First-principles data

tetragonal TiTaO4 (P-42_1m, #113) was studied in PET-OMat-S (machine-learned potential), where its bulk modulus equals 205 GPa.